Calculated properties

Nb3TaN4 (P-6m2, No. 187) was studied in MACE-MPA-0 (machine-learned potential), where its formation energy equals -1.10 eV per atom.
WTiO4 (I-4m2, No. 119) was studied in rev-vdW-DF2, where its formation energy equals -2.58 eV per atom.
MnFe3Ge8 (C222) was studied in SevenNet-0 (machine-learned potential), where its formation energy equals -0.09 eV per atom.
KBiZr2Se6 (P4/mmm) was studied in MACE-MPA-0 (machine-learned potential), where its formation energy equals -0.85 eV per atom.
Within DFT (PBE), MoCrB4 (P-6m2, No. 187) is found to have a formation energy of -0.42 eV per atom.
Within DFT (PBEsol), CrNbCN (R3m) is found to have a formation energy of -0.59 eV per atom.
NbSnSr2O6 (P4/mmm, No. 123) was studied in r2SCAN meta-GGA, where its formation energy equals -2.74 eV per atom.
GaAlAs2 (Ima2, No. 46) was studied in MACE-MPA-0 (machine-learned potential), where its formation energy equals -0.42 eV per atom.
Ag4SiCO6 (C2, No. 5) was studied in DFT (PBEsol) (remark: doubtful: it includes the strain energy of another functional's geometry), where its formation energy equals -0.84 eV per atom.
Within DFT (PBEsol), NiCoRuCu (F-43m, No. 216) is found to have a formation energy of 0.31 eV per atom.
Ti3CaSr2O9 (Cmmm, No. 65) was studied in SevenNet-0 (machine-learned potential), where its formation energy equals -3.16 eV per atom.
HgZnRb4Cl8 (Pm, No. 6) was studied in r2SCAN meta-GGA, where its formation energy equals -1.76 eV per atom.
AlSc2N3 (C2/m, No. 12) was studied in PET-OMAD-S (machine-learned potential), where its formation energy equals -1.74 eV per atom.
Within PBE+D3, Hg2Au2Ca3Sr3 (Amm2, No. 38) (remark: doubtful: it includes the strain energy of another functional's geometry) is found to have a formation energy of -0.54 eV per atom.
Within PET-MAD-S 1.6 (machine-learned potential), PtTaSi2 (Pmn2_1, No. 31) is found to have a formation energy of -0.41 eV per atom.
Within PBE+U, NaCr3Ni2O8 (Cm) is found to have a formation energy of -1.84 eV per atom.
Within MACE-MPA-0 (machine-learned potential), RhMnSi (Pnma, No. 62) is found to have a formation energy of -0.61 eV per atom.
Within r2SCAN+rVV10, Pt2NiAg2Cu7 (Pmm2) is found to have a formation energy of -0.01 eV per atom.
NbPb2ScO6 (Amm2, No. 38) was studied in r2SCAN meta-GGA, where its formation energy equals -2.52 eV per atom.
Within DFT (PBE), SnGeO4 (P2_12_12, No. 18) is found to have a formation energy of -1.56 eV per atom.
Within PET-MAD-S 1.6 (machine-learned potential), AlB3N4 (Imm2, No. 44) (remark: doubtful: it includes the strain energy of another functional's geometry) is found to have a formation energy of -0.98 eV per atom.
Cr2CN (R-3m) (spins ferromagnetic) was studied in r2SCAN meta-GGA (remark: doubtful), where its formation energy equals -0.27 eV per atom.
Within PBE+D3(BJ), Hg3SeTe2 (P3m1, No. 156) is found to have a formation energy of -0.10 eV per atom.
TiZrHf2O8 (Pm, No. 6) was studied in DFT (PBEsol), where its formation energy equals -3.47 eV per atom.
Within PET-MAD-S 1.6 (machine-learned potential), lithium bifluoride (LiHF2) (P4/mmm, No. 123) is found to have a formation energy of -0.57 eV per atom. Experimentally, LiHF2 (R-3m) has a formation enthalpy of -938.05 kJ/mol, or -2.4306 eV/atom.
Within DFT (PBEsol), Ga5AsSb4 (I-4, No. 82) is found to have a formation energy of -0.15 eV per atom.
LiPt7 (Fm-3m) was studied in DFT (PBEsol), where its formation energy equals -0.25 eV per atom.
InAuK2I6 (P4/mmm, No. 123) was studied in DFT (PBE), where its formation energy equals -0.86 eV per atom.
WMoS2Se2 (P3m1) was studied in TPSS (remark: doubtful: it includes the strain energy of another functional's geometry), where its formation energy equals -0.71 eV per atom.
Within DFT (PBE), HgAsSe2 (R-3m) is found to have a formation energy of -0.05 eV per atom.
Within PET-OMat-S+D3(BJ) (machine-learned potential), Sn3Ge3N8 (R3, No. 146) is found to have a formation energy of 0.05 eV per atom.
CuNbO3 (R-3c) was studied in DFT (PBEsol) (remark: doubtful: it includes the strain energy of another functional's geometry), where its formation energy equals -1.94 eV per atom.